DFT results

PBE+D3 gives CuAu-ordered Ga2SbAs (space group P-4m2) an enthalpy of mixing ΔH_mix from the F-43m end members GaSb and GaAs of 29.55 meV atom⁻¹.
r2SCAN meta-GGA predicts that the (110) surface of MnFePtCo (space group P4mm) (8.2 Å film) has an average DOS within approximately ±0.2 eV of the Fermi level of 0.468 states/eV per atom, a spin polarisation near the Fermi level of -38.84 % and a maximum atom-resolved spin moment of 4.087 μB.
DFT (PBE) predicts that the (111) surface of Cu2O (space group Pn-3m) (9.8 Å film) has a conduction band minimum below the vacuum level of 4.32 eV. In the lab, Cu2O (Pn-3m) shows an electron affinity of 3.1 eV (approximate value).
DFT (PBE) predicts that neutral antisite niobium on the titanium sublattice in TiTaNbC3 (space group P3m1, No. 156) (24-atom host supercell) has an average DOS within approximately ±0.4 eV of the Fermi level of 0.343 states/eV per atom.
HSEsol predicts that CdI2-type MnI2 (remark: not the ground state) has a magnetic moment per atom of 1.67 μB/atom.
HSE06@PBE predicts that InGaSeTe (space group P3m1, No. 156) (remark: doubtful: the gap is so narrow that the bands may be crossed or inverted) has a calculated bandgap of 0.13 eV.
HSE06@PBE gives Na2TaNbO6 (space group R3, No. 146) a calculated bandgap of 4.56 eV.
DFT (PBEsol) gives the (100) surface of HfZr2Ti3N6 (space group C2/m, No. 12) (t_film = 4.7 Å) an average DOS within approximately ±0.2 eV of the Fermi level of 0.518 states/eV per atom.
r2SCAN meta-GGA predicts that the (110) surface of CsCl-type LaHg (t_film = 5.5 Å) (remark: doubtful: it includes the strain energy of another functional's geometry) has a surface energy γ of 0.80 J/m^2.
DFT-LDA predicts that Al2CO (space group P-6m2, No. 187) has a mean atomic volume of 10.3 A^3/atom.
DFT (PBEsol) predicts that Sb substituting for Sn (next to 2 C) in Sn2Si2CGe3 (space group Pm) (25% Sb) has an average DOS within approximately ±0.4 eV of the Fermi level of 0.141 states/eV per atom.
r2SCAN meta-GGA gives a neutral selenium-site vacancy in CdMnSSe (space group R3m, No. 160) (32 atoms per supercell, pure elements as reference) (remark: doubtful: it includes the strain energy of another functional's geometry) a formation energy of 2.61 eV.